{"formula": "orthorhombic Al3SbAs2", "sg": "No. 63", "xc": "r2SCAN", "average bond length from Sb to its 6 closest atoms [angstrom]": 2.831}
{"formula": "monoclinic MgCd2SSe2", "sg": "No. 8", "case": "Bi-for-Se substitution (BiSe) (site 4 of 4), 1 of 12 replaced", "xc": "r²SCAN+D4", "net spin magnetic moment per cell [Bohr magnetons]": 1, "maximum spin magnetic moment on a single atom [Bohr magnetons]": 0.296}